Task: estimate the PET-OMat-S (machine-learned potential) result for Al2CS (P-4m2).
Answer: lowest q = 0 optical phonon frequency ν$_{opt}$ (minus sign if imaginary) 218.2 cm-1

Q: What does MS-B86bl give for AgInSn (P4$_{2}$/mmc)?
A: The density of states within about 0.2 eV of the Fermi energy is 0.370 states/eV per atom.

Task: estimate the HSE06+BSE result for CaC2-type BaO$_{2}$.
Answer: binding energy of the first direct exciton 0.926 eV and refractive index n at 589 nm with electron-hole interaction 1.912
When it is measured, the refractive index is 1.775 (at 589 nm, middle principal value).

Q: What does PBEsol+D3(BJ) give for CaBe$_{2}$PAs (I4mm)?
A: The computed min. direct gap is 0.607 eV.

Q: What does r2SCAN+D3(BJ)-ATM give for ScGaZnO4 (R3m) (-0.75% biaxial strain in the (0001) plane)?
A: The average ε$_{∞}$ is 4.030, the isotropically averaged refractive index n(λ → ∞) is 2.007 and the signed birefringence (n$_{ε}$ − n$_{ω}$) is -0.027.

Task: estimate the rMS-RPBEl result for SrAlGa$_{4}$ (P6/mmm).
Answer: E$_{f}$ -0.28 eV atom⁻¹

Task: estimate the HISS result for MnAl$_{2}$Te$_{4}$ (I$\bar{4}$2m) (+2.25% [001]/[110] shear strain).
Answer: net spin moment 0.00 Bohr magnetons per atom

Task: estimate the PBEsol result for Na$_{2}$Ga$_{2}$S$_{2}$TeSe (Pm).
Answer: crystallographic density D$_{x}$ 3.546 g/cm³, mean nearest-neighbor separation 2.397 Å, length of lattice vector a 4.102 Å, lattice parameter b 3.869 Å, c lattice constant 13.46 Å and conventional unit-cell parameter β 90.16 deg

Task: estimate the r2SCAN result for SnPtS$_{3}$Se (C2/m).
Answer: lowest q = 0 optical phonon frequency ν$_{opt}$ (minus sign if imaginary) 72.34 cm-1, lattice thermal conductivity (κ$_{xx}$ + κ$_{yy}$ + κ$_{zz}$)/3 at 300 K 12.76 W/mK and κ$_{l}$,avg (300 K, no isotope scattering) 13.08 W/mK

Task: estimate the r2SCAN result for ScGa2AlN4 (P-4m2) (-1% biaxial strain in the (110) plane).
Answer: energy relative to the unstrained structure 1.775 meV/atom and mean in-plane stress σ$_{∥}$ (positive = tensile) -2.312 GPa

Task: estimate the r2SCAN result for Zr4Hf4SiGe3 (I4mm) (on the lattice of Zr4Ti4SiGe3) (remark: without LO-TO splitting).
Answer: highest optical phonon frequency at Γ 374 cm-1

Q: What does LDA give for hexagonal diamond Si (P63/mmc) (-1% biaxial strain in the (11-20) plane)?
A: The lowest q = 0 optical phonon frequency ν$_{opt}$ (minus sign if imaginary) is 88.26 cm-1.

Q: What does PBEsol give for BaSr$_{3}$CaO$_{5}$ (Cm)?
A: The computed VBM–CBM gap is 2.88 eV.

Q: What does PBEsol give for Sr$_{3}$Al$_{2}$As$_{4}$ (C2/c) ((100)-plane biaxial strain: +1.5%)?
A: The lowest q = 0 optical phonon frequency ν$_{opt}$ (minus sign if imaginary) is 51.93 cm-1.

Q: What does PBEsol give for InGaO$_{3}$ II (+0.75% [0001]/[11$\bar{2}$0] shear strain) (remark: without LO-TO splitting)?
A: The highest optical phonon frequency at Γ is 650 cm-1.

Task: estimate the AK13 result for MgZnSiO4 (Imma).
Answer: hole effective mass m$_{h}$* harmonically averaged over directions 1.065 m_0

Q: What does r2SCAN give for W2IrCu (I4/mmm)?
A: The crystallographic density D$_{x}$ is 18.01 g/cm³, the mean nearest-neighbor separation is 2.651 Å, the length of lattice vector a is 3.749 Å, the c lattice constant is 8.179 Å and the average distance from the Cu site to its 12 nearest neighbors is 2.733 Å.

Q: What does PBEsol give for Ga$_{2}$AlP$_{3}$ (I$\bar{4}$m2) ((001)-plane biaxial strain: +1%)?
A: The energy relative to the unstrained structure is 1.650 meV/atom and the mean in-plane stress σ$_{∥}$ (positive = tensile) is 1.314 GPa.

Task: estimate the CHGNet 0.3.0 (machine-learned potential) result for K2CoF2Br2 (C2/m) (+2% biaxial strain in the (001) plane).
Answer: lowest q = 0 optical phonon frequency ν$_{opt}$ (minus sign if imaginary) 45.57 cm-1

Q: What does PBEsol give for AgNi$_{4}$Sn (F$\bar{4}$3m) (lattice fixed to that of AgCu$_{4}$Sn) (remark: without LO-TO splitting)?
A: The highest optical phonon frequency at Γ is 304 cm-1.

Q: What does HISS give for BaAs$_{2}$InS$_{4}$ (I222) (lattice fixed to that of BaAu$_{2}$InS$_{4}$)?
A: The density of states within about 0.2 eV of the Fermi energy is 0.210 states/eV per atom.

Q: What does r2SCAN+rVV10 give for wolframite-type NiMoO$_{4}$ (P2/c) (+2.4% axial strain along [100] at fixed cross-section) (remark: not the ground state)?
A: The net spin moment is 0.33 Bohr magnetons per atom.

Task: estimate the LAK result for CeSnO$_{4}$ (P4/nmm) (2/2 superlattice).
Answer: E$_{f}$ -2.72 eV atom⁻¹

Task: estimate the r2SCAN result for Rb$_{4}$NbO$_{4}$ (C2/m).
Answer: volume 23.2 Å3/atom